Relaxed structures from a DFT study of vanadium (V, which isn't a vacancy) on Al's site in AlAs (F-43m)

They can include metastable forms and reference structures, such as a clean host or a free molecule. Learned potentials proposed many of the starting structures, and made any amorphous part.

A periodic cell (Al127As128V, net moment 2 μB), relaxed in HSE06:
256
Lattice="-11.3653 11.3653 11.3653 11.3653 -11.3653 11.3653 11.3653 11.3653 -11.3653" pbc="T T T"
Al 11.364 8.524 -8.524
Al 8.523 11.365 -8.524
As 7.104 7.102 -7.104
As 12.785 7.103 -7.104
As 9.944 9.945 -7.104
As 7.103 12.786 -7.104
Al 5.682 5.683 -5.683
Al 11.364 5.683 -5.683
Al 8.523 8.524 -5.683
Al 5.683 11.365 -5.683
As 7.102 4.262 -4.263
As 12.785 4.262 -4.262
As 4.261 7.103 -4.262
As 9.944 7.103 -4.263
As 7.103 9.944 -4.262
As 4.266 12.785 -4.257
Al 5.679 2.843 -2.845
Al 11.365 2.841 -2.842
Al 2.84 5.683 -2.842
Al 8.523 5.683 -2.842
Al 14.206 5.683 -2.842
Al 5.682 8.524 -2.841
Al 11.363 8.527 -2.845
Al 2.841 11.365 -2.84
Al 8.523 11.366 -2.842
Al 5.685 14.208 -2.838
Al 2.841 17.048 -2.84
As 1.42 1.421 -1.421
As 18.469 1.42 -1.421
As 4.261 4.262 -1.421
As 9.943 4.263 -1.422
As 15.632 4.263 -1.426
As 1.42 7.102 -1.419
As 7.103 7.103 -1.421
As 12.786 7.109 -1.426
As 4.262 9.944 -1.42
As 9.944 9.945 -1.421
As 1.42 12.786 -1.421
As 7.104 12.786 -1.419
As 4.262 15.627 -1.42
As 1.42 18.469 -1.42
Al -0.001 0.001 0.001
Al 5.681 0 0
Al 17.048 0 -0.001
Al 2.841 2.841 0
Al 8.516 2.841 -0.007
Al 14.213 2.841 -0.007
Al -0.001 5.681 0.001
Al 5.681 5.683 0
Al 11.365 5.69 -0.007
Al 2.84 8.524 0
Al 8.523 8.525 0
Al -0.001 11.365 0
Al 5.682 11.366 0
Al 2.841 14.206 0
Al -0.001 17.048 0
As 1.42 -1.421 1.421
As 12.786 -1.422 1.42
As 18.468 -1.421 1.42
As -1.422 1.421 1.421
As 4.261 1.42 1.421
As 9.931 1.408 1.407
As 15.628 1.42 1.42
As 1.42 4.261 1.421
As 7.101 4.262 1.42
As 12.799 4.275 1.407
As -1.421 7.103 1.421
As 4.261 7.104 1.42
As 9.943 7.104 1.42
As 1.42 9.945 1.42
As 7.102 9.945 1.42
As -1.421 12.786 1.42
As 4.261 12.786 1.42
As 1.42 15.627 1.42
As -1.421 18.468 1.421
As 4.26 18.467 1.42
Al 5.679 -2.845 2.842
Al 11.364 -2.841 2.841
Al 2.841 0 2.841
Al 8.516 -0.007 2.841
Al 14.213 -0.007 2.841
Al -0.001 2.841 2.841
Al 5.682 2.841 2.841
V 11.364 2.841 2.841
Al 17.047 2.841 2.841
Al -2.842 5.683 2.841
Al 2.841 5.683 2.841
Al 8.516 5.689 2.841
Al 14.213 5.69 2.841
Al -0.001 8.524 2.841
Al 5.679 8.527 2.84
Al 11.365 8.524 2.841
Al -2.841 11.366 2.841
Al 2.84 11.366 2.841
Al 8.523 11.365 2.841
Al -0.001 14.206 2.841
Al 5.682 14.206 2.841
Al -2.841 17.047 2.841
Al 2.84 17.047 2.841
As 7.102 -4.263 4.262
As 12.785 -4.262 4.262
As 4.26 -1.421 4.262
As 9.943 -1.422 4.263
As 15.632 -1.426 4.263
As 1.42 1.421 4.261
As 7.101 1.42 4.263
As 12.798 1.408 4.275
As -1.422 4.261 4.261
As 4.261 4.262 4.262
As 9.931 4.275 4.275
As 15.628 4.263 4.262
As -4.262 7.104 4.262
As 1.42 7.103 4.261
As 7.097 7.108 4.263
As 12.786 7.105 4.263
As -1.421 9.945 4.262
As 4.26 9.946 4.262
As 9.944 9.945 4.262
As -4.262 12.786 4.262
As 1.42 12.786 4.262
As 7.103 12.786 4.262
As -1.421 15.627 4.262
As 4.261 15.627 4.262
Al 5.682 -5.683 5.682
Al 11.364 -5.683 5.682
Al 2.84 -2.842 5.682
Al 8.523 -2.842 5.683
Al 14.206 -2.842 5.683
Al -0.001 0.001 5.681
Al 5.681 -0.001 5.683
Al 11.365 -0.007 5.689
Al -2.842 2.841 5.683
Al 2.841 2.841 5.683
Al 8.516 2.841 5.689
Al 14.213 2.841 5.689
Al -5.682 5.683 5.683
Al 0 5.681 5.681
Al 5.681 5.682 5.683
Al 11.365 5.689 5.689
Al -2.841 8.524 5.682
Al 2.841 8.523 5.682
Al 8.523 8.525 5.683
Al -5.683 11.366 5.682
Al 0 11.365 5.682
Al 5.682 11.365 5.682
Al -2.842 14.207 5.683
Al 2.841 14.206 5.683
As 7.104 -7.103 7.101
As 12.785 -7.103 7.103
As 4.261 -4.262 7.103
As 9.943 -4.263 7.103
As 1.42 -1.419 7.102
As 7.102 -1.421 7.103
As 12.786 -1.426 7.108
As -1.421 1.421 7.103
As 4.26 1.42 7.104
As 9.943 1.42 7.104
As -4.262 4.262 7.104
As 1.42 4.261 7.103
As 7.097 4.262 7.109
As 12.786 4.263 7.104
As -7.104 7.103 7.103
As -1.421 7.101 7.101
As 4.261 7.103 7.103
As 9.943 7.108 7.108
As -4.263 9.944 7.103
As 1.421 9.944 7.102
As 7.103 9.945 7.103
As -1.421 12.786 7.103
As 4.262 12.785 7.102
Al 11.365 -8.524 8.524
Al 8.523 -5.683 8.524
Al 5.682 -2.841 8.524
Al 11.363 -2.844 8.527
Al 2.84 0 8.524
Al 8.523 -0.001 8.525
Al -0.001 2.841 8.524
Al 5.679 2.84 8.527
Al 11.365 2.841 8.524
Al -2.841 5.682 8.524
Al 2.841 5.682 8.524
Al 8.523 5.683 8.525
Al -5.683 8.524 8.524
Al 0.001 8.521 8.521
Al 5.682 8.524 8.524
Al 11.366 8.527 8.527
Al -8.525 11.366 8.524
Al -2.842 11.365 8.523
Al 2.841 11.365 8.523
Al 8.524 11.365 8.524
Al 5.685 14.205 8.521
As 9.944 -7.104 9.945
As 7.103 -4.262 9.944
As 4.262 -1.42 9.944
As 9.944 -1.421 9.945
As 1.42 1.421 9.945
As 7.102 1.42 9.945
As -1.421 4.262 9.945
As 4.26 4.262 9.946
As 9.944 4.262 9.945
As -4.263 7.103 9.944
As 1.42 7.102 9.944
As 7.102 7.103 9.945
As -7.104 9.944 9.944
As -1.422 9.939 9.939
As 4.261 9.944 9.944
As 9.944 9.946 9.946
As -4.268 12.785 9.939
As 1.421 12.785 9.943
Al 8.523 -8.524 11.365
Al 5.683 -5.683 11.365
Al 2.841 -2.84 11.365
Al 8.523 -2.842 11.366
Al -0.001 0 11.365
Al 5.682 0 11.366
Al -2.841 2.841 11.366
Al 2.84 2.841 11.366
Al 8.523 2.841 11.365
Al -5.683 5.682 11.366
Al -0.001 5.683 11.365
Al 5.682 5.682 11.365
Al -8.525 8.524 11.366
Al -2.842 8.523 11.365
Al 2.841 8.523 11.365
Al 8.524 8.524 11.365
Al -0.001 11.358 11.358
As 7.103 -7.103 12.786
As 4.267 -4.257 12.785
As 1.42 -1.421 12.786
As 7.104 -1.419 12.786
As -1.421 1.42 12.786
As 4.261 1.421 12.786
As -4.262 4.262 12.786
As 1.42 4.262 12.786
As 7.103 4.262 12.786
As -1.421 7.103 12.786
As 4.262 7.102 12.785
As -4.268 9.939 12.785
Al 5.685 -2.838 14.208
Al 2.841 0 14.207
Al -0.001 2.841 14.206
Al 5.682 2.841 14.206
Al -2.842 5.683 14.206
Al 2.841 5.683 14.206
Al 5.685 8.521 14.205
As 4.262 -1.42 15.627
As 1.42 1.42 15.627
As -1.421 4.262 15.627
As 4.261 4.262 15.627
Al 2.841 -2.84 17.048
Al -0.001 0 17.048
Al -2.841 2.841 17.047
Al 2.84 2.842 17.047
As 1.42 -1.42 18.469
As -1.421 1.421 18.468
As 4.26 1.421 18.467

A periodic cell (Al127As128V, charge -1, net moment 3 μB), relaxed in HSE06:
256
Lattice="-11.3653 11.3653 11.3653 11.3653 -11.3653 11.3653 11.3653 11.3653 -11.3653" pbc="T T T"
As 12.77 9.919 -9.919
As 9.915 12.77 -9.916
Al 11.38 8.519 -8.519
Al 8.516 11.379 -8.516
As 7.104 7.105 -7.105
As 12.784 7.086 -7.086
As 9.94 9.941 -7.105
As 7.084 12.785 -7.085
Al 5.686 5.686 -5.686
Al 11.369 5.674 -5.673
Al 8.528 8.528 -5.686
Al 14.208 8.519 -5.685
Al 5.672 11.369 -5.672
Al 11.364 11.364 -5.696
Al 8.519 14.208 -5.685
As 7.11 4.266 -4.266
As 12.787 4.254 -4.253
As 4.266 7.11 -4.266
As 9.946 7.103 -4.262
As 7.103 9.946 -4.262
As 4.253 12.787 -4.253
Al 5.686 2.847 -2.847
Al 11.365 2.837 -2.837
Al 17.058 2.832 -2.832
Al 2.847 5.686 -2.847
Al 8.528 5.686 -2.842
Al 14.209 5.68 -2.839
Al 5.685 8.528 -2.842
Al 11.368 8.525 -2.845
Al 2.836 11.365 -2.836
Al 8.525 11.368 -2.845
Al 5.679 14.209 -2.839
Al 2.832 17.059 -2.832
As 1.545 1.542 -1.543
As 7.1 1.421 -1.421
As 12.788 1.419 -1.419
As 18.48 1.418 -1.418
As 4.297 4.297 -1.425
As 9.944 4.261 -1.419
As 15.63 4.26 -1.42
As 1.421 7.1 -1.421
As 7.118 7.119 -1.422
As 12.786 7.103 -1.421
As 4.261 9.944 -1.419
As 9.949 9.95 -1.423
As 1.418 12.789 -1.419
As 7.103 12.786 -1.421
As 4.26 15.63 -1.42
As 1.418 18.481 -1.418
V 0.083 0.087 -0.085
Al 5.67 0.002 -0.002
Al 11.364 0.002 -0.001
Al 17.06 -0.001 0.002
Al 8.52 2.841 0
Al 14.211 2.84 0.002
Al 19.899 2.825 0.036
Al 2.872 2.872 -0.02
Al 0.002 5.669 -0.002
Al 5.703 5.703 -0.001
Al 11.365 5.683 0.001
Al 2.841 8.52 0
Al 8.533 8.533 0.001
Al 0.001 11.365 -0.001
Al 5.683 11.366 0.001
Al 2.84 14.211 0.002
Al -0.002 17.061 0.001
Al 2.825 19.901 0.035
As 7.098 -1.42 1.42
As 12.788 -1.416 1.416
As 18.47 -1.425 1.425
As 4.25 1.418 1.42
As 9.942 1.419 1.42
As 15.631 1.421 1.421
As 1.417 4.249 1.42
As 7.102 4.262 1.423
As 12.786 4.262 1.421
As -1.42 7.097 1.42
As 4.262 7.102 1.423
As 9.946 7.104 1.423
As 1.419 9.942 1.42
As 7.104 9.946 1.423
As -1.416 12.788 1.416
As 4.261 12.787 1.421
As 1.421 15.632 1.421
As -1.425 18.471 1.425
Al 5.679 -2.844 2.844
Al 11.364 -2.832 2.832
Al 17.05 -2.837 2.837
Al 2.825 -0.035 2.831
Al 8.519 -0.001 2.84
Al 14.21 0.003 2.84
Al -0.036 2.824 2.831
Al 5.673 2.834 2.835
Al 11.364 2.839 2.839
Al 17.05 2.843 2.846
Al -2.844 5.679 2.844
Al 2.833 5.672 2.835
Al 8.523 5.681 2.842
Al 14.205 5.685 2.844
Al -0.001 8.519 2.84
Al 5.68 8.523 2.842
Al 11.364 8.525 2.847
Al -2.832 11.364 2.832
Al 2.839 11.365 2.839
Al 8.525 11.364 2.847
Al 0.003 14.21 2.84
Al 5.684 14.205 2.844
Al -2.837 17.051 2.837
Al 2.843 17.051 2.846
As 12.787 -4.247 4.247
As -4.247 12.787 4.246
As 7.104 -4.264 4.264
As 4.269 -1.42 4.27
As 9.942 -1.42 4.261
As 15.627 -1.419 4.263
As 1.418 1.418 4.25
As 7.101 1.421 4.261
As 12.786 1.421 4.262
As -1.421 4.269 4.27
As 4.258 4.259 4.26
As 9.945 4.258 4.259
As 15.624 4.264 4.264
As -4.264 7.104 4.264
As 1.421 7.101 4.261
As 7.102 7.102 4.261
As 12.786 7.105 4.265
As -1.42 9.942 4.261
As 4.258 9.945 4.259
As 9.945 9.946 4.268
As 1.421 12.786 4.262
As 7.104 12.786 4.265
As -1.419 15.627 4.262
As 4.264 15.625 4.264
Al 5.686 -5.687 5.687
Al 11.366 -5.662 5.663
Al 8.523 -2.843 5.685
Al 14.207 -2.837 5.68
Al 5.684 -0.003 5.685
Al 11.364 0 5.683
Al 2.832 2.832 5.672
Al 8.521 2.84 5.681
Al 14.204 2.844 5.686
Al -5.687 5.686 5.687
Al -0.003 5.684 5.685
Al 5.678 5.679 5.679
Al 11.362 5.68 5.681
Al -2.842 8.524 5.685
Al 2.84 8.521 5.681
Al 8.521 8.521 5.687
Al -5.662 11.366 5.662
Al 0 11.364 5.682
Al 5.68 11.363 5.681
Al -2.837 14.208 5.68
Al 2.844 14.204 5.686
As 7.105 -7.107 7.107
As 12.79 -7.068 7.068
As 4.264 -4.264 7.106
As 9.943 -4.263 7.104
As 1.421 -1.42 7.099
As 7.106 -1.42 7.107
As 12.784 -1.421 7.104
As -1.421 1.421 7.099
As 4.26 1.42 7.101
As 9.944 1.421 7.104
As -4.265 4.264 7.106
As 1.42 4.26 7.101
As 7.101 4.26 7.101
As 12.785 4.265 7.106
As -7.107 7.106 7.107
As -1.42 7.106 7.107
As 4.259 7.101 7.101
As 9.945 7.095 7.096
As -4.263 9.943 7.103
As 1.421 9.944 7.104
As 7.094 9.945 7.096
As 12.783 9.945 7.116
As -7.067 12.79 7.067
As -1.421 12.784 7.104
As 4.264 12.786 7.105
As 9.945 12.783 7.116
Al 11.386 -8.494 8.494
Al 8.531 -5.693 8.532
Al 5.685 -2.844 8.525
Al 11.365 -2.845 8.524
Al 2.84 -0.002 8.52
Al 8.526 -0.001 8.526
Al -0.002 2.84 8.52
Al 5.679 2.839 8.521
Al 11.363 2.846 8.525
Al -2.844 5.685 8.525
Al 2.839 5.679 8.521
Al 8.519 5.685 8.523
Al -5.692 8.531 8.532
Al -0.001 8.526 8.526
Al 5.685 8.519 8.522
Al 11.33 8.535 8.541
Al 8.534 11.33 8.541
Al -8.492 11.385 8.492
Al -2.845 11.366 8.524
Al 2.845 11.363 8.525
As 9.945 -7.116 9.948
As 7.104 -4.265 9.944
As 4.262 -1.421 9.944
As 9.945 -1.423 9.946
As 1.419 1.419 9.942
As 7.103 1.421 9.944
As -1.421 4.262 9.944
As 4.253 4.253 9.943
As 9.945 4.267 9.945
As -4.264 7.104 9.944
As 1.421 7.103 9.944
As 7.085 7.086 9.946
As -7.115 9.945 9.948
As -1.423 9.946 9.946
As 4.266 9.945 9.945
As 9.917 9.918 9.961
Al 5.68 -5.681 11.368
Al 2.839 -2.839 11.366
Al 8.525 -2.847 11.366
Al 0.001 0.002 11.366
Al 5.683 -0.001 11.365
Al -2.84 2.839 11.366
Al 2.836 2.836 11.365
Al 8.525 2.845 11.363
Al -5.681 5.68 11.368
Al -0.001 5.683 11.365
Al 5.673 5.673 11.362
Al -2.847 8.525 11.366
Al 2.845 8.525 11.363
Al 8.517 8.518 11.351
As 7.094 -7.096 12.786
As 4.258 -4.259 12.786
As 1.419 -1.419 12.788
As 7.104 -1.423 12.785
As -1.42 1.419 12.788
As 4.261 1.419 12.786
As -4.259 4.258 12.786
As 1.419 4.261 12.786
As 7.103 4.262 12.784
As -7.096 7.095 12.786
As -1.423 7.104 12.785
As 4.261 7.103 12.784
Al 5.68 -2.842 14.208
Al 2.841 0 14.211
Al 0 2.841 14.211
Al 5.685 2.842 14.202
Al -2.842 5.681 14.208
Al 2.842 5.685 14.202
As 4.262 -1.422 15.628
As 1.421 1.421 15.63
As -1.423 4.262 15.628
As 4.266 4.266 15.621
Al 2.847 2.847 17.044
Al 2.833 -2.835 17.058
Al 0.002 0.002 17.061
Al -2.835 2.833 17.058

A periodic cell (Al127As128V, net moment 2 μB), relaxed in DD-r2SCAN (12.1% exact exchange):
256
Lattice="-11.3351 11.3351 11.3351 11.3351 -11.3351 11.3351 11.3351 11.3351 -11.3351" pbc="T T T"
Al 11.335 8.501 -8.501
Al 8.501 11.335 -8.501
As 7.086 7.083 -7.084
As 12.751 7.084 -7.084
As 9.918 9.918 -7.085
As 7.084 12.752 -7.084
Al 5.667 5.667 -5.668
Al 11.334 5.668 -5.667
Al 8.501 8.501 -5.668
Al 5.668 11.335 -5.667
As 7.083 4.251 -4.251
As 12.751 4.251 -4.251
As 4.25 7.084 -4.25
As 9.917 7.085 -4.251
As 7.084 9.918 -4.25
As 4.256 12.751 -4.245
Al 5.664 2.835 -2.837
Al 11.334 2.834 -2.834
Al 2.833 5.667 -2.834
Al 8.5 5.668 -2.835
Al 14.168 5.668 -2.835
Al 5.667 8.501 -2.833
Al 11.333 8.505 -2.837
Al 2.834 11.335 -2.832
Al 8.501 11.336 -2.834
Al 5.67 14.17 -2.83
Al 2.834 17.003 -2.833
As 1.416 1.417 -1.417
As 12.752 1.416 -1.418
As 18.42 1.417 -1.417
As 4.249 4.251 -1.417
As 9.917 4.251 -1.418
As 15.59 4.251 -1.422
As 1.416 7.083 -1.415
As 7.084 7.084 -1.417
As 12.752 7.09 -1.422
As 4.25 9.918 -1.416
As 9.917 9.919 -1.417
As 1.416 12.752 -1.416
As 7.086 12.752 -1.415
As 4.251 15.586 -1.416
As 1.417 18.42 -1.416
Al 0 0.001 0.001
Al 5.666 0 0
Al 17.003 0 0
Al 2.833 2.834 0
Al 8.494 2.834 -0.007
Al 14.175 2.833 -0.007
Al -0.001 5.667 0.001
Al 5.666 5.668 0
Al 11.334 5.674 -0.007
Al 2.833 8.501 0
Al 8.501 8.502 0
Al -0.001 11.335 0
Al 5.667 11.336 0
Al 2.833 14.169 0
Al 0 17.003 0
As 1.416 -1.417 1.417
As 12.752 -1.418 1.417
As 18.42 -1.417 1.417
As -1.418 1.417 1.417
As 4.25 1.417 1.417
As 9.904 1.403 1.404
As 15.587 1.416 1.416
As 1.417 4.25 1.417
As 7.082 4.251 1.416
As 12.765 4.264 1.404
As -1.417 7.084 1.417
As 4.249 7.085 1.417
As 9.917 7.086 1.416
As 1.416 9.918 1.417
As 7.084 9.919 1.417
As -1.417 12.752 1.417
As 4.25 12.752 1.417
As 1.416 15.585 1.417
As -1.417 18.419 1.417
As 4.248 18.418 1.417
Al 5.664 -2.837 2.835
Al 11.334 -2.834 2.834
Al 2.833 0 2.834
Al 8.494 -0.007 2.835
Al 14.175 -0.007 2.834
Al -0.001 2.834 2.834
Al 5.667 2.834 2.834
V 11.335 2.834 2.834
Al 17.002 2.834 2.834
Al -2.834 5.668 2.834
Al 2.833 5.668 2.834
Al 8.494 5.674 2.834
Al 14.175 5.674 2.834
Al -0.001 8.501 2.834
Al 5.664 8.505 2.833
Al 11.335 8.501 2.834
Al -2.833 11.336 2.834
Al 2.832 11.336 2.834
Al 8.501 11.335 2.834
Al -0.001 14.169 2.834
Al 5.667 14.169 2.834
Al -2.833 17.002 2.834
Al 2.832 17.002 2.834
As 7.083 -4.251 4.251
As 12.751 -4.251 4.251
As 4.249 -1.417 4.251
As 9.917 -1.418 4.252
As 15.591 -1.422 4.252
As 1.417 1.418 4.25
As 7.082 1.416 4.252
As 12.765 1.403 4.265
As -1.418 4.25 4.25
As 4.25 4.251 4.251
As 9.904 4.264 4.265
As 15.587 4.251 4.251
As -4.25 7.085 4.251
As 1.416 7.084 4.251
As 7.079 7.09 4.252
As 12.752 7.086 4.251
As -1.417 9.918 4.251
As 4.249 9.92 4.251
As 9.918 9.918 4.251
As -4.251 12.752 4.251
As 1.416 12.752 4.251
As 7.084 12.752 4.251
As -1.417 15.585 4.251
As 4.25 15.585 4.251
Al 5.667 -5.668 5.668
Al 11.334 -5.667 5.668
Al 2.833 -2.834 5.668
Al 8.5 -2.835 5.668
Al 14.169 -2.835 5.668
Al -0.001 0.001 5.667
Al 5.666 0 5.668
Al 11.334 -0.007 5.675
Al -2.834 2.834 5.668
Al 2.833 2.834 5.668
Al 8.494 2.834 5.675
Al 14.175 2.834 5.675
Al -5.667 5.668 5.668
Al 0 5.667 5.667
Al 5.666 5.668 5.668
Al 11.335 5.674 5.675
Al -2.834 8.501 5.668
Al 2.833 8.501 5.667
Al 8.501 8.502 5.668
Al -5.668 11.336 5.668
Al -0.001 11.335 5.668
Al 5.667 11.335 5.667
Al -2.834 14.169 5.668
Al 2.833 14.169 5.668
As 7.086 -7.084 7.083
As 12.751 -7.085 7.084
As 4.25 -4.25 7.084
As 9.917 -4.251 7.085
As 1.416 -1.415 7.083
As 7.084 -1.417 7.085
As 12.752 -1.422 7.09
As -1.417 1.417 7.084
As 4.249 1.417 7.085
As 9.917 1.416 7.086
As -4.25 4.251 7.085
As 1.416 4.251 7.084
As 7.078 4.252 7.09
As 12.752 4.251 7.086
As -7.085 7.084 7.084
As -1.417 7.083 7.083
As 4.25 7.085 7.085
As 9.917 7.09 7.09
As -4.251 9.918 7.084
As 1.417 9.918 7.084
As 7.084 9.919 7.085
As -1.417 12.752 7.085
As 4.25 12.752 7.084
Al 11.335 -8.501 8.501
Al 8.501 -5.668 8.502
Al 5.667 -2.834 8.501
Al 11.333 -2.837 8.505
Al 2.833 0 8.502
Al 8.5 0 8.503
Al -0.001 2.834 8.501
Al 5.664 2.833 8.505
Al 11.334 2.834 8.502
Al -2.834 5.667 8.502
Al 2.833 5.667 8.501
Al 8.501 5.668 8.503
Al -5.668 8.501 8.501
Al 0.001 8.498 8.498
Al 5.667 8.502 8.502
Al 11.336 8.504 8.505
Al -8.502 11.335 8.501
Al -2.835 11.335 8.501
Al 2.833 11.335 8.501
Al 8.501 11.335 8.501
Al 5.67 14.168 8.498
As 9.918 -7.085 9.918
As 7.084 -4.25 9.918
As 4.25 -1.416 9.918
As 9.917 -1.417 9.919
As 1.416 1.417 9.918
As 7.083 1.417 9.919
As -1.417 4.251 9.919
As 4.248 4.251 9.92
As 9.918 4.251 9.919
As -4.252 7.084 9.918
As 1.417 7.084 9.918
As 7.084 7.085 9.919
As -7.085 9.918 9.918
As -1.418 9.913 9.913
As 4.25 9.918 9.919
As 9.918 9.92 9.92
As -4.257 12.751 9.913
Al 8.501 -8.501 11.335
Al 5.668 -5.667 11.335
Al 2.833 -2.833 11.335
Al 8.501 -2.834 11.336
Al -0.001 0 11.335
Al 5.667 0 11.336
Al -2.833 2.834 11.336
Al 2.832 2.834 11.336
Al 8.501 2.834 11.335
Al -5.668 5.667 11.336
Al -0.001 5.668 11.335
Al 5.667 5.667 11.336
Al -8.502 8.501 11.336
Al -2.835 8.5 11.335
Al 2.833 8.5 11.335
Al 8.501 8.501 11.335
Al 0 11.328 11.329
As 7.084 -7.084 12.752
As 4.255 -4.245 12.751
As 1.416 -1.417 12.752
As 7.086 -1.415 12.752
As -1.417 1.417 12.752
As 4.25 1.417 12.752
As -4.251 4.251 12.753
As 1.416 4.251 12.753
As 7.084 4.25 12.752
As -1.418 7.084 12.752
As 4.251 7.084 12.752
As -4.257 9.913 12.752
Al 5.67 -2.831 14.17
Al 2.833 0 14.169
Al -0.001 2.834 14.169
Al 5.667 2.834 14.169
Al -2.834 5.668 14.169
Al 2.833 5.668 14.169
Al 5.67 8.498 14.168
As 4.25 -1.416 15.586
As 1.416 1.417 15.585
As -1.417 4.251 15.585
As 4.25 4.251 15.586
Al 2.834 -2.833 17.003
Al 0 0 17.003
Al -2.833 2.833 17.002
Al 2.832 2.834 17.002
As 1.417 -1.416 18.42
As -1.417 1.417 18.419
As 4.249 1.417 18.418
